Calculated properties

Task: estimate the DFT-PBEsol result for a Hf_Ac center in AcN (space group No. 186) (1 in 18) (remark: doubtful).
Answer: N(E) within ~0.4 eV of EF 0.141 states/eV per atom

Q: What does DFT-PBE give for a neutral V_Sc center (12-fold site) in ScBAs₂ (space group No. 8) (36-atom cell)?
A: The N(E) within ~0.4 eV of EF is 0.333 states/eV per atom.

Q: What does DFT (r2SCAN) give for Hf₃P₂S₃ (space group No. 189)?
A: The N(E) within ~0.4 eV of EF is 0.139 states/eV per atom and the frequency of the highest optical mode at Γ in the computed cell is 402.3 cm⁻¹.

Task: estimate the DFT-PBE result for a neutral Ge_Si center (site 5 of 6) in Si₂CGe (space group No. 156) (36-atom cell).
Answer: N(E) within ~0.4 eV of EF 0.181 states/eV per atom

Q: What does DFT (LDA) give for CaNi₂As₂ (space group No. 139)?
A: The N(E) within ~0.4 eV of EF is 0.560 states/eV per atom.

Task: estimate the DFT (r2SCAN) result for SrPtSb (space group P-6m2) (under +0.75% of biaxial strain in the (0001) plane (on the ordered crystal's own axes)).
Answer: N(E) within ~0.4 eV of EF 0.442 states/eV per atom

Q: What does DFT (LDA) give for Ga5AlN5P (space group P3m1)?
A: The N(E) within ~0.4 eV of EF is 0.058 states/eV per atom.

Task: estimate the PBE+D3(BJ) result for a P_S center (site 2 of 2) in TiSnS₂Se₂ (space group No. 156) (12.5% P).
Answer: N(E) within ~0.4 eV of EF 0.303 states/eV per atom

Q: What does DFT (r2SCAN) give for ZrTiGe₂Si₂ (space group No. 22)?
A: The N(E) within ~0.4 eV of EF is 0.338 states/eV per atom.

Task: estimate the AM05 result for Hg₂PbSnS₄ (space group No. 65).
Answer: N(E) within ~0.4 eV of EF 0.244 states/eV per atom

Task: estimate the DFT-PBEsol result for Cd2Ni5Zn5 (space group P-3m1).
Answer: N(E) within ~0.4 eV of EF 0.642 states/eV per atom

Task: estimate the optB88-vdW result for a Ga_Co center in CoAl (space group No. 166) (1 in 16).
Answer: N(E) within ~0.4 eV of EF 0.891 states/eV per atom, spin polarization near the Fermi level -18.77 %, net spin magnetization integrated over the cell 6.27 Bohr magnetons and maximum local spin moment 0.564 Bohr magnetons

Q: What does rSCAN give for vanadium on the Ta site in TaWS₂Se₂ (space group No. 156) (1 in 4)?
A: The N(E) within ~0.4 eV of EF is 0.207 states/eV per atom, the spin polarization near the Fermi level is 5.43 %, the net spin magnetization integrated over the cell is 2.039 Bohr magnetons and the maximum local spin moment is 1.459 Bohr magnetons.

Task: estimate the WC result for an O_N center (next to 3 Hf, 2 Ti and 1 Zr) in Hf₂ZrTiN₄ (space group No. 10) (25% O).
Answer: N(E) within ~0.4 eV of EF 0.357 states/eV per atom

Q: What does BLYP give for Rh₂Co₇Ag₃ (space group No. 156)?
A: The N(E) within ~0.4 eV of EF is 0.997 states/eV per atom, the spin polarization near the Fermi level is -44.92 % and the maximum local spin moment is 1.745 Bohr magnetons.

Task: estimate the DFT-PBEsol result for a Zr_Hf center in Hf₂SiAs₃ (space group No. 115) (25% Zr).
Answer: N(E) within ~0.4 eV of EF 0.292 states/eV per atom

Task: estimate the PBE+D3(BJ) result for P substituting for S (site 1 of 3) in Zr2S3Te (space group P3m1) (under +3% of biaxial strain in the (0001) plane (on the ordered crystal's own axes), 8.33% P).
Answer: N(E) within ~0.4 eV of EF 0.389 states/eV per atom

Q: What does DFT-PBE give for vanadium on the Ta site in TiTaNb₂C₂ (space group No. 156) (1 in 4)?
A: The N(E) within ~0.4 eV of EF is 0.613 states/eV per atom.

Q: What does DFT-PBE give for B substituting for C in Si3C (space group P3m1) (1 in 9)?
A: The N(E) within ~0.4 eV of EF is 0.154 states/eV per atom.

Task: estimate the WC result for ZrMoN2 (space group P-6m2).
Answer: N(E) within ~0.4 eV of EF 0.285 states/eV per atom

Q: What does DFT-PBEsol give for a neutral Si_Tc center in ThTc₂Si₂ (space group No. 139) (under +1.6% of biaxial strain in the (001) plane (on the ordered crystal's own axes), 25-atom cell)?
A: The N(E) within ~0.4 eV of EF is 0.763 states/eV per atom.

Q: What does DFT-PBEsol give for In substituting for Cd (next to 6 Cd, 1 Ge and 1 Si) in Ca2Cd6SiGe (space group P4mm) (8.33% In)?
A: The N(E) within ~0.4 eV of EF is 0.395 states/eV per atom.

Q: What does DFT (r2SCAN) give for a Zr_Hf center in ordered Hf₀.₅Ti₀.₅Ge (space group No. 38) (25% Zr)?
A: The N(E) within ~0.4 eV of EF is 0.435 states/eV per atom.

Q: What does PBE+D3(BJ) give for a neutral V_Li center (site 1 of 2) in Li₂Zn (space group No. 8) (27-atom cell)?
A: The N(E) within ~0.4 eV of EF is 0.389 states/eV per atom.